DFT results

Crystal; Space group; System; Method; Remark; Result
Ce3Si2S8Br; C2/c, no. 15; (110) facet, terminated by half a layer of Br, with Ce beneath; DFT-r2SCAN; -; m_loc of the uppermost Ce sites 1.00 μ_B
MgZn2O3; Imm2; Mg vacancy, in the growth that favours it most; r2SCAN with HSE06 band edges; further charges may be stable; "formation energy at the VBM for charge state +2 3.52 eV; formation energy at the VBM for charge state -1 5.34 eV; formation energy at the VBM for charge state -2 7.50 eV"
Ruddlesden–Popper Zr2Ba3O7; -; zirconium antisite on the barium site (Zr(Ba)), Wyckoff position 4e at (0, 0, 0.19); r2SCAN with HSE06 band edges; further charges may be stable; "no. of unpaired electrons for defect charge +2 0.00; no. of unpaired electrons for defect charge +1 1"
Mg2Ti3O8; P63mc; O vacancy, site 6c at 0.16 0.84 0.27; DFT-HSE06; further charges may be stable; "(+2/+1) level relative to the valence band maximum 3.61 eV; (+2/+1) level's depth below the conduction band minimum 0.78 eV"
Mn5Si3-type Zr5Si3; P63/mcm; (10-11) surface, ending in Si over Zr and, on the other side, ending in 2 Zr over Si; DFT-r2SCAN; -; "mean specific surface energy 2.10 J/m²; half the trace of the mean surface stress tensor (tensile positive) 1.7 N/m"
AgLa2P2O; C2/m, no. 12; (010) facet, AgLa2P2O-terminated, with AgLa2P2O beneath, from the bulk band edges; DFT-HSE06; -; IP 3.55 eV
stannite Cu2CdSnS4; I-42m; Al on Sn's site, in the growth that favours it most; r2SCAN with HSE06 band edges; -; "formation energy at the VBM for charge state 0 0.88 eV; formation energy at the VBM for charge state -1 0.94 eV"
InAgSeS; Cc, no. 9; sulfur-site vacancy (V(S)); DFT-HSE06; -; "(+2/0) level relative to the valence band maximum 0.42 eV; (+2/0) level's depth below the conduction band minimum 0.80 eV"